Computed values

We ran PBEsol ΔSCF on r2SCAN+rVV10 geometries on an O atom (in C6H20HfN3O3Sn; bonded to H and Sn; accepting an H bond from O) of the adsorbed product of the step Sn-O-H* + Hf(NMe2)4 → Sn-O-Hf(NMe2)3* + HNMe2 (earlier: SnCl4 binds at O-H and loses Cl as HCl, then H2O replaces the grafted group's Cl with OH, releasing HCl (three times)) on α-cristobalite SiO2(101) with 4.9 single silanols per nm² (coverage 0.61 per nm²) (remark: not checked against measurements; the product may have lower forms) and found that its O 1s BE shift from O with 2 bonded H neighbors in H₂O vapor is -2.24 eV. We ran ωB97X-D3(BJ) on gaseous OCH3⁻ (singlet, anion of: methoxy radical) and found that its Hirshfeld partial charge on the CH₃ unit is -0.35 e and its O partial atomic charge (Hirshfeld) is -0.65 e. When the surface reaction MoO₂(C₂H₄)Br_ads → MoO₂Br_ads + C₂H₄_ads over Mo(110) is calculated with rev-vdW-DF2, the Mo-C bond length in the transition state (breaking bond) is 3.19 Å, the abs(ν_imag) at the TS, rigid slab is 77 cm-1, the q_Bader(ads) at the TS is -2.56 e and the ZPE correction to the forward barrier is -0.02 eV. We ran r2SCAN+rVV10 on Mo_4/MgO(100) (clean surface) (lowest flat-lying form) and found that its minimum Mo–Mo distance within the cluster is 2.27 Å, its closest contact with a surface O atom is 2.21 Å, its qB(cluster) is -0.22 e, its cluster net spin magnetic moment from Hirshfeld analysis is 1.6 μB and its adhesion energy of the cluster to the support, without cluster relaxation energy (positive = attractive) is 3.88 eV. When a C atom (bonded to 3 H and N; C-N 1.45 Å; one of 4 alike) of intact adsorbed ZrCp(NMe2)3 on (2×2)-O_fcc/Ir(111) at θ_O = 0.25 (coverage 0.98 per nm²) is calculated with r2SCAN ΔSCF on r2SCAN+rVV10 geometries (remark: not checked against measurements; the hole is probably overscreened in this small cell; a charge-transfer final state, so the main line may lie higher), the C 1s core-electron binding energy shift ΔCEBE relative to C with 3 H and N as bonded neighbours in ZrCp(NMe2)3 vapour, after adding the work function of the surface without the adsorbate is 0.34 eV and the final-state (screening) part of the C 1s shift (relative to C bonded to 3 H and N in gaseous ZrCp(NMe2)3, after adding the adsorbate-free surface's work function) is -1.27 eV. When a free-standing (110) film of 4 cation layers cut from monoclinic (P21/c) Hf0.5Zr0.5O2 (Hf and Zr in alternate planes, bare) is calculated with one-shot HSE06 on r2SCAN+rVV10 orbitals and geometries (remark: not checked against measurements; the k-mesh can miss a band edge), the ionisation energy (mean of both faces) is 6.89 eV, the EA (average of both surfaces) is 1.53 eV and the theoretical band gap (counting any surface states) is 5.36 eV. We ran rev-vdW-DF2 on a layer of adsorbed methylcyclopentadienyl on Rh(211) (1.78 nm² cell) (remark: not checked against measurements; a forced packing, past saturation) and found that its average formation energy per adsorbate with respect to CH₄ and H₂ gases, 3.9 adsorbates/nm² is 5.18 eV and its average formation energy per adsorbate with respect to CH₄ and H₂ gases, 4.5 adsorbates/nm² is 5.49 eV. We ran HSE on vanadium on Mo's site beside a vacancy of Te in free-standing monolayer 2H-MoTe2 (remark: may be a broken-symmetry spin state; such sites, shapes and spins missed their lab check) and found that its net magnetic moment from spin at q = 0 is 3 μB and its net magnetic moment from spin at q = -1 is 2 μB. We ran transition-state theory on HSE06-D3(BJ)//r2SCAN+rVV10 on PCl3 adsorbed on bare Si(100) in the p(2×2) buckled-dimer reconstruction (1.18 nm² cell, gas at 10 Pa) (remark: not checked against measurements) and found that its log10 of the equilibrium fractional coverage by the intact molecule at 250 °C, ignoring reactions is -1.4. We ran ωB97M-V without VV10//ωB97X-D3(BJ) on gaseous Ga(NEt2)3 (name: tris(diethylamido)gallium) (remark: not checked against measurements) and found that its electronic contribution to the mean static polarizability is 30.2 Å3. When ZrOsSi (space group Pnma) (r2SCAN structure, axes b < a < c) is calculated with GGA-PBEsol (remark: it has a gap, or nearly one, in some functional, so may be no metal), the areal ballistic conductance for transport normal to the (001) plane is 0.0943 ×10¹⁵ S/m², the areal ballistic conductance for transport normal to the (100) plane is 0.0985 ×10¹⁵ S/m², the areal ballistic conductance for transport normal to the (010) plane is 0.104 ×10¹⁵ S/m², the areal ballistic conductance for transport normal to the (110) plane is 0.103 ×10¹⁵ S/m², the areal ballistic conductance for transport normal to the (101) plane is 0.102 ×10¹⁵ S/m² and the areal ballistic conductance for transport normal to the (011) plane is 0.106 ×10¹⁵ S/m². When a vacancy on the zinc sublattice in zincite (zinc monoxide) (net spin 1 μB at charge -1 and 0 μB at charge -2) is calculated with r²SCAN (remark: such energies were too low in their lab check), the vertical emission energy for radiative electron capture at charge state -1 is 0.41 eV, the E_opt (vertical), electron photoionization to the conduction band from charge -2 is 0.93 eV, the vertical luminescence energy for valence-band hole capture, initial defect charge -2 is 0.33 eV and the E_abs for hole photoemission to the valence band from q = -1 (vertical) is 0.85 eV. We ran r2SCAN ΔSCF on r2SCAN+rVV10 geometries on a surface W atom (bonded to 10 W, and to 3 C of the adsorbate; 0.1 Å above the adsorbate-free surface's top heavy atom) beside reacted hexafluorobutadiene (split into 3 × F (on W) and C4F3 (on W)) on pristine tungsten (110) substrate (coverage 0.88 per nm²) (remark: its lab check passed, but had no case like this; other products may be lower) and found that its EB(W 4f7/2) (EF = 0, calibrated to one experimental line) is 31.41 eV, its W 4f7/2 BE shift from the substrate signal is 0.01 eV, its W 4f7/2 CLS in the initial-state approximation, relative to the substrate peak is 0.10 eV and its W 4f7/2 final-state shift vs. the substrate line is -0.09 eV. When the reaction H* + H* → H2(g) (recombinative desorption) at the two atoms of one dimer (Si-H and Si-H) on otherwise bare Si(001)-(2×1) with one Ge atom immediately beneath the site (2.36 nm² cell) is calculated with HSE06-D3(BJ)//r2SCAN+rVV10 (remark: not checked against measurements), the ΔE to the non-interacting products (reaction energy) is 2.02 eV, the reaction energy to the adsorbed products, before desorption is 1.93 eV and the ΔE_des of the gaseous product is 0.10 eV. When the reaction SiH2Cl2(g) → SiH2Cl* + Cl* (dissociative adsorption) at the two atoms of one dimer (bare Si and bare Si) on Si(001)-2×1 with H background coverage around the reaction site and one P surface atom at the nearest like site not bonded to that site (no H on P, 2.36 nm² cell) is calculated with HSE06-D3(BJ)//r2SCAN+rVV10 (remark: not checked against measurements), the adsorption energy before reaction, E(adsorbed) − E(separated) is -0.55 eV and the reaction energy ΔE, separated reactants → product is -2.58 eV. We ran PBE0-D3(BJ)/SMD//B3LYP-D4 with no outer waters on the aqueous conversion of [In(C6H4NO2)(H2O)4]²⁺ (octahedral, singlet, ligand bound by 1 carboxyl O and 1 ring N) to [In(C6H5NO2)(OH)(H2O)4]²⁺ (octahedral, singlet, ligand bound by 1 carboxyl O, protonated at ring N) (balanced by liquid water; ligand, in any protonation state: picolinate) (remark: not checked against measurements) and found that its ΔG° at 25 °C is 27.3 kJ/mol.